DFT results

4H-silicon carbide (#186), N–S defect pair (N_i–S_C), lowest-energy configuration for each charge state | DFT-HSE06 (remark: it may have changed its form; not checked against measurements) | strain-induced shift in formation energy under -2% in-plane biaxial strain on (001), q = +1, EF = E_VBM: 1355 meV